Computed values

HSE06 hybrid DFT predicts that a pair made of a substitutional Li impurity at the Ga site and a substitutional N impurity at the O site in beta-gallium sesquioxide (charge 0, spin 1/2, on the O site with 3 Ga at a mean 1.91 Å and the Ga site with 6 O at a mean 2.00 Å, about C1 symmetry, nucleus: O with 3 Ga at 1.83 to 1.99 Å, 2.63 Å from the atom with the most spin) has an isotropic ¹⁷O hyperfine coupling a of -7.04 MHz, an axial ¹⁷O hyperfine coupling b (A∥ = a + 2b) of -3.94 MHz, a quadrupole coupling eQVzz/h of ¹⁷O of 5.11 MHz, a field-gradient asymmetry η of 0.66, a net spin on the atom (in its Voronoi cell) of 0.021 electrons and a net s spin on the atom (in its PAW sphere) of 0.001 electrons.

r2SCAN on HSE06 geometries gives a pair made of a substitutional F impurity at the O site and a substitutional Sr impurity at the Zr site in monoclinic zirconium(IV) oxide (charge 0, spin 1/2, on the O site with 3 Zr at a mean 2.09 Å, about C1 symmetry, nucleus: O with 2 Zr at 2.05 to 2.12 Å, 1 O at 2.09 Å and 1 Sr at 2.38 Å, with the most spin) (remark: this charge is never the stable one; in a test radical the isotropic part was over 25% off the all-electron value) an isotropic ¹⁷O hyperfine coupling a of -83.2 MHz and an axial ¹⁷O hyperfine coupling b (A∥ = a + 2b) of -86.0 MHz.